Calculated properties

compound, case, functional, remark, result
an O vacancy holding one H in amorphous In-Si-Zn oxide (In:Si:Zn = 3:1:2), mean over sites, HISS + transition-state theory with r2SCAN prefactors, a learned potential made the glass; not checked against measurements, "log10 of the lowest-barrier hop's rate per second (charge +1, H moves among the metals, at 100 °C) -7.3; log10 of the lowest-barrier hop's rate per second (charge +1, H moves among the metals, at 250 °C) -1.5; log10 of the lowest-barrier hop's rate per second (charge +1, H moves among the metals, at 400 °C) 1.7"
O vacancy that has trapped two H in amorphous In–Ga–Zn oxide of composition In:Ga:Zn = 3:1:2, mean over sites, HSE06 (relaxed in HSE06) + transition-state theory with r2SCAN prefactors, a learned potential made the glass; not checked against measurements; a larger cell would probably lower r2SCAN's barrier at most sites, "log10 of the lowest-barrier hop's rate per second (charge 0, from two H on metals to H2, at 100 °C) -2.1; log10 of the lowest-barrier hop's rate per second (charge 0, from two H on metals to H2, at 250 °C) 2.1; log10 of the lowest-barrier hop's rate per second (charge 0, from two H on metals to H2, at 400 °C) 4.5"
oxygen vacancy in amorphous In–Al–Zn–O (In:Al:Zn = 3:1:2), mean over sites, HSE06 (relaxed in HSE06) + transition-state theory with r2SCAN prefactors, "a learned potential made the glass; not checked against measurements; leaves out hops that are too fast for the theory, which lowers the mean", "log10 of the lowest-barrier hop's rate per second (charge +2, the vacancy moves, at 400 °C) 8.0"
interstitial O in amorphous In-Ga-Zn oxide (In:Ga:Zn = 4:2:3), mean over sites, r2SCAN + transition-state theory, a learned potential made the glass; not checked against measurements; it may sooner change its charge at most sites; a lower hop is often missed, "log10 of the lowest-barrier hop's rate per second (charge 0, the O-O bond passes to another pair of O, at 100 °C) 0.2; log10 of the lowest-barrier hop's rate per second (charge 0, the O-O bond passes to another pair of O, at 250 °C) 3.9; log10 of the lowest-barrier hop's rate per second (charge 0, the O-O bond passes to another pair of O, at 400 °C) 5.9"
amorphous Ga2O3 containing one interstitial H2 molecule, mean over sites beside voids, r2SCAN + transition-state theory, a learned potential made the glass; not checked against measurements, "log10 of the lowest-barrier hop's rate per second (charge 0, from H2 to one H on metal and a hydroxyl, at 100 °C) 0.4"
N2_i molecule in a-In-Ga-Zn-O at an In:Ga:Zn atomic ratio of 3:2:1, mean over sites beside voids, r2SCAN + transition-state theory, a learned potential made the glass; not checked against measurements; a lower hop is often missed; one hop doesn't show how mobile it is, "log10 of the lowest-barrier hop's rate per second (charge 0, N2 moves to another place, at 100 °C) -8.9; log10 of the lowest-barrier hop's rate per second (charge 0, N2 moves to another place, at 250 °C) -2.9; log10 of the lowest-barrier hop's rate per second (charge 0, N2 moves to another place, at 400 °C) 0.4"